Calculated properties

* Ti5TaRu4 (space group P4/mmm, No. 123): r2SCAN meta-GGA nearest neighbours (Ti–Ru) 2.65 Å, nearest neighbours (Ti–Ta) 2.85 Å
* Ba2Au4InGe3 (space group P-4m2, No. 115): r2SCAN meta-GGA nearest neighbours (Au–Ge) 2.61 Å, nearest neighbours (Au–In) 2.77 Å, nearest neighbours (Ba–Au) 3.50 Å
* Ac3Al2RhO9 (space group P-3m1, No. 164): r2SCAN meta-GGA nearest neighbours (Al–O) 1.91 Å, nearest neighbours (Rh–O) 2.03 Å, nearest neighbours (Ac–O) 2.75 Å
* Ti2FeNiIr2Al2 (space group P-4m2, No. 115): r2SCAN meta-GGA nearest neighbours (Ti–Fe) 2.58 Å, nearest neighbours (Ti–Ir) 2.58 Å, nearest neighbours (Ir–Al) 2.59 Å, nearest neighbours (Ni–Al) 2.59 Å
* PdPt4InGe (space group P4/mmm, No. 123): r2SCAN meta-GGA nearest neighbours (Pt–Ge) 2.51 Å, nearest neighbours (Pd–In) 2.82 Å
* Ta5Ge3C (space group P63/mcm): r2SCAN meta-GGA nearest neighbours (Ta–C) 2.22 Å, nearest neighbours (Ta–Ge) 2.66 Å
* CePuPS (space group R3m): r2SCAN meta-GGA nearest neighbours (Pu–P) 2.85 Å, nearest neighbours (Pu–S) 2.87 Å, nearest neighbours (Ce–P) 2.89 Å
* MgCoGa3 (space group Pnma, No. 62): r2SCAN meta-GGA nearest neighbours (Co–Ga) 2.34 Å, nearest neighbours (Mg–Co) 2.78 Å
* Mn2RhPt (space group I4/mmm, No. 139): r2SCAN meta-GGA nearest neighbours (Mn–Pt) 2.68 Å, nearest neighbours (Mn–Rh) 2.68 Å
* Rb(NH3)2Te (space group C2/c): r²SCAN+rVV10 nearest neighbours (N–H) 1.02 Å, nearest neighbours (Rb–N) 2.94 Å, nearest neighbours (H–Te) 3.02 Å
* Hf3Ti4Sn2 (space group C2/m, No. 12): r2SCAN meta-GGA nearest neighbours (Ti–Ti) 2.87 Å, nearest neighbours (Hf–Sn) 2.95 Å, nearest neighbours (Hf–Ti) 2.97 Å
* Ba2Pt7Zn12 (space group P-6, No. 174): r2SCAN meta-GGA nearest neighbours (Pt–Zn) 2.47 Å, nearest neighbours (Ba–Zn) 3.24 Å, nearest neighbours (Ba–Pt) 3.33 Å
* Y6C2O3N (space group C2/m, No. 12): r2SCAN meta-GGA nearest neighbours (Y–C) 2.43 Å, nearest neighbours (Y–N) 2.43 Å, nearest neighbours (Y–O) 2.49 Å
* Pd5TeSe8 (space group Cm, No. 8): r2SCAN meta-GGA nearest neighbours (Pd–Se) 2.48 Å, nearest neighbours (Te–Se) 2.69 Å
* K4V2S7 (space group C2/m, No. 12): r²SCAN+rVV10 nearest neighbours (V–S) 2.10 Å, nearest neighbours (K–S) 2.99 Å
* La3CoRu (space group P21/m, No. 11): r2SCAN meta-GGA nearest neighbours (Co–Co) 2.34 Å, nearest neighbours (La–Co) 2.40 Å, nearest neighbours (La–Ru) 2.49 Å
* Ti4MnRh (space group P4/mmm, No. 123): r2SCAN meta-GGA nearest neighbours (Ti–Mn) 2.61 Å, nearest neighbours (Ti–Rh) 2.67 Å
* CsRb2MnO4 (space group I-42m, No. 121): r²SCAN+U nearest neighbours (Mn–O) 1.70 Å, nearest neighbours (Rb–O) 2.74 Å, nearest neighbours (Cs–O) 3.18 Å
* Mg2Ir5CuB2 (space group P4/mbm): r2SCAN meta-GGA nearest neighbours (Ir–B) 2.14 Å, nearest neighbours (Ir–Cu) 2.56 Å, nearest neighbours (Mg–B) 2.59 Å
* Sr2NiIrAl4 (space group Amm2): r2SCAN meta-GGA nearest neighbours (Ni–Al) 2.46 Å, nearest neighbours (Ir–Al) 2.54 Å, nearest neighbours (Sr–Ni) 3.03 Å, nearest neighbours (Sr–Ir) 3.06 Å
* Y3Sc5 (space group P4/mmm, No. 123): r2SCAN meta-GGA nearest neighbours (Sc–Sc) 3.23 Å, nearest neighbours (Y–Sc) 3.44 Å, nearest neighbours (Y–Y) 3.55 Å
* Zr3TiAu4 (space group P4mm): r2SCAN meta-GGA nearest neighbours (Zr–Au) 2.81 Å, nearest neighbours (Ti–Au) 2.83 Å
* Rb3TbAc2Se6 (space group C2/m): r²SCAN+rVV10 nearest neighbours (Tb–Se) 2.93 Å, nearest neighbours (Ac–Se) 3.11 Å, nearest neighbours (Rb–Se) 3.42 Å
* CsAg2PuBr6 (space group P-1, No. 2): r²SCAN+U nearest neighbours (Ag–Br) 2.63 Å, nearest neighbours (Pu–Br) 2.89 Å, nearest neighbours (Cs–Br) 3.71 Å
* Zr3Au2In (space group P4/mmm, No. 123): r2SCAN meta-GGA nearest neighbours (Zr–Au) 2.98 Å, nearest neighbours (In–In) 3.13 Å
* Cs4AgAuP2 (space group C2/m): r²SCAN+rVV10 nearest neighbours (Au–P) 2.41 Å, nearest neighbours (Ag–P) 2.44 Å, nearest neighbours (Cs–P) 3.64 Å
* InGaSn6 (space group P4/mmm): r2SCAN meta-GGA nearest neighbours (Ga–Sn) 3.21 Å, nearest neighbours (Sn–Sn) 3.21 Å, nearest neighbours (In–Sn) 3.30 Å
* Nd(NO3)3·6H2O (space group P-1, No. 2): r²SCAN+rVV10 nearest neighbours (H–O) 0.97 Å, nearest neighbours (N–O) 1.22 Å, nearest neighbours (Nd–O) 2.41 Å
* Sc6Cu5 (space group Immm, No. 71): r2SCAN meta-GGA nearest neighbours (Sc–Cu) 2.71 Å
* PNH2F2 (space group P21/c, No. 14): r²SCAN+rVV10 nearest neighbours (N–H) 1.01 Å, nearest neighbours (P–F) 1.60 Å
* MgPd2Cu (space group P4/mmm, No. 123): r2SCAN meta-GGA nearest neighbours (Mg–Pd) 2.64 Å, nearest neighbours (Pd–Cu) 2.64 Å
* PbTiO3 (space group P21/c): r2SCAN meta-GGA nearest neighbours (Ti–O) 1.85 Å, nearest neighbours (Pb–O) 2.37 Å